With GGA-PBE, we obtain for InAl₃ in Pmmm a lattice parameter a of 2.985 angstrom, a unit-cell parameter b of 4.009 angstrom, a unit cell dimension c of 6.486 angstrom, a ρ_calc of 4.188 g/cm³, a mean NN distance of 2.879 angstrom and a mean separation ⟨d⟩ between aluminum and its 11 closest neighbors of 2.956 angstrom.
With HSE06@PBE, we obtain for the (100) surface of NaLiGa2Te4 in I-4 (16.9 Å film) an electron affinity χ of 3.54 eV.
With GGA-PBE, we obtain for the (1 0 0) Cu₅Al surface in C2/m (t_film = 12.7 Å) (remark: doubtful) a N(E) within ~0.2 eV of EF of 0.292 states/eV per atom.
With GGA-PBEsol, we obtain for a Zn-on-Ga substitution (ZnGa) (site 3 of 4) in InGa₂N₃ in P3m1 (1 of 12 replaced) a lattice parameter a of 3.292 angstrom, a unit cell dimension c of 16.26 angstrom, an average distance from the dopant site to its 4 nearest neighbors of 2.051 angstrom and an atomic volume change ΔΩ/Ω0 of 0.191 %.
Calculations on face-centered cubic aluminium with r2SCAN+D3(BJ) yield a N(E) within ~0.2 eV of EF of 0.343 states/eV per atom and a mean Fermi velocity ⟨vF⟩ of 15.39 10⁵ m/s.
With HSEsol, we obtain for the (110) surface of NbP in I41md (4.7 Å film) a work function of 4.74 eV.
With GGA-PBE, we obtain for the (101̄0) wurtzite beryllium monoxide surface in P6₃mc (t_film = 4.7 Å) an E_vac − E_VBM of 6.41 eV.
Calculations on KNaLa2Sn4O12 in Pmm2 with r²SCAN (remark: doubtful: it includes the strain energy of another functional's geometry) yield a mixing energy relative to KLaSn₂O₆ and NaLaSn₂O₆ in the Amm2 structure of 0.309 meV per atom.
With GGA-PBEsol, we obtain for the (100) surface of PtAl2 in I4/mcm (15.2 Å film) a N(E) within ~0.2 eV of EF of 0.427 states/eV per atom.
Calculations on a two-dimensional crystal of Ga₂SeS with TPSS yield an electron affinity χ of 3.90 eV.
Calculations on the (0 1 0) antimony orthophosphate surface in P2₁/m (t_film = 18.2 Å) with PBE+D3 yield a calculated direct gap Eg,dir of 3.723 eV.
With RPBE, we obtain for a neutral Al-site vacancy (VAl) in InAlO₃ in R32 (40 atoms per supercell) a calculated maximum bandgap in the neighbourhood of the Fermi energy of 2.277 eV and a calculated energy of the lowest unoccupied state relative to the highest occupied state of 0.000 eV.
With GGA-PBE, we obtain for the (0 1 0) PtNiGeSi surface in P2₁/m (t_film = 7.2 Å) a N(E) within ~0.2 eV of EF of 0.556 states/eV per atom.
With GGA-PBE, we obtain for a neutral Ge-site vacancy (VGe) (site 1 of 4) in Si₃CGe₂ in P3m1 (36 atoms per supercell) an average nearest-neighbor outward relaxation at the defect site of -0.511 angstrom and a largest displacement magnitude among host-lattice atoms of 0.538 angstrom.
Calculations on SnSiSe₄ in P2₁/c with MACE-MPA-0 (machine-learned potential) yield a VRH shear modulus G of 15.88 GPa, a polycrystalline Young's modulus (Hill) of 42.13 GPa, a maximum phonon frequency at Γ (simulation cell) of 301.9 cm^-1, a νH of 0.326, an aggregate compressional wave velocity VP of 3.439 km/s and a vt (polycrystal) of 1.746 km/s.
With GGA-PBE, we obtain for TiNbO4 in I-4m2 (remark: doubtful) a N(E) within ~0.4 eV of EF of 0.510 states/eV per atom and a spin polarisation near the Fermi level of 54.39 %.
With GGA-PBEsol, we obtain for the (112̄0) SnGe₃ surface in R3m (film thickness: 6.3 Å, termination: H) a calculated electronic band gap of 0.99 eV.
Calculations on the (010) surface of ZnSnPAs in Cc (12.3 Å film) with GGA-PBE yield a mean NN distance of 2.447 angstrom, a geometric slab thickness excluding atomic radii of 10.77 angstrom and a shortest interatomic distance of 2.347 angstrom.
Calculations on HfZrTi₂Si₈ in Amm2 with GGA-PBEsol yield a N(E) within ~0.4 eV of EF of 0.274 states/eV per atom.
Calculations on the (112̄0) lanthanum yttriate surface in P3m1 (t_film = 7.6 Å) with GGA-PBE yield a mean NN distance of 2.221 angstrom, a geometric slab thickness excluding atomic radii of 5.970 angstrom and a shortest interatomic distance of 2.148 angstrom.
With GGA-PBE, we obtain for a Mn-on-Ti substitution (MnTi) in TiNbCN in R3m (1 of 7 replaced) a N(E) within ~0.4 eV of EF of 0.406 states/eV per atom, a spin polarisation near the Fermi level of 5.40 %, a total spin magnetic moment of the cell of 1.75 μ_B and a largest atomic spin magnetic moment of 1.778 μ_B.
With PBE+D3(BJ), we obtain for a neutral Te-site vacancy (VTe) in TaNbSe₂Te₂ in P6̄m2 (24 atoms per supercell) an average nearest-neighbor outward relaxation at the defect site of -0.243 angstrom and a largest displacement magnitude among host-lattice atoms of 0.285 angstrom.
With GGA-PBEsol, we obtain for a slab model of the (001) surface of silver monochloride (film thickness ~11 Å) an electron affinity χ of 4.50 eV.
Calculations on the (1 0 0) In₃P₂As surface in I4̄m2 (t_film = 8.4 Å) with PET-OMAD-S (machine-learned potential) yield an E_surf of 0.63 J/m².
With GGA-PBE, we obtain for a neutral Sc-site vacancy (VSc) (site 1 of 3) in Sc₃Zn₂InO₈ in Cm (28 atoms per supercell) a calculated maximum bandgap in the neighbourhood of the Fermi energy of 2.484 eV and a calculated energy of the lowest unoccupied state relative to the highest occupied state of 0.000 eV.
With GGA-PBEsol, we obtain for the (0 0 1) Sr₂AuC surface in Cmcm (t_film = 10.0 Å) an E_surf of 0.57 J/m².
Calculations on the (101̄0) NiAs-type nickel monoselenide surface (t_film = 6.3 Å) with DFT-LDA yield a work function of 5.11 eV.
Calculations on a neutral H-site vacancy (VH) in NaCl-type rubidium hydride (H-rich limit, 32-atom supercell) with GGA-PBEsol yield a formation enthalpy of 0.93 eV.
With SCAN, we obtain for the neutral Zn self-interstitial (Znᵢ) in zinc silicon nitride in P3m1 (36-atom supercell, elemental reference states) (remark: doubtful: it includes the strain energy of another functional's geometry) a formation enthalpy of 5.14 eV.
With r²SCAN, we obtain for a (100) film of HfTi2 (about 7 Å thick ({111} on the underlying cubic axes), with Ta for the outermost Ti) a work function of 4.55 eV.
Calculations on the (1 1 0) Li₂IrGa surface in F4̄3m (t_film = 8.4 Å) with GGA-PBEsol yield a work function of 3.67 eV.
Calculations on a neutral As vacancy (site 1 of 4) in GaAl5As6 in Pmm2 (24-atom cell) with rSCAN (remark: doubtful: the moment doesn't fit the electron count, so bands are partly filled on this k-mesh) yield a total spin magnetic moment of the cell of 0.889 μ_B and a largest atomic spin magnetic moment of 0.083 μ_B.